First-principles data

With DFT (r2SCAN), we obtain for an In atom (bonded to 6 O; 3.94 Å from the defect) at interstitial H (charge -1; as H on metal; nearest metals Zn at 1.7 Å, In at 1.9 Å, Zn at 2.4 Å, In at 3.1 Å and Ga at 3.5 Å) in amorphous InGaZnO₄ (remark: such values missed their lab check, which had only other elements; a learned potential made the glass; usually not the lowest form at this charge) a quadrupole coupling C_Q of ¹¹⁵In of -153 MHz and a field-gradient asymmetry η of 0.53.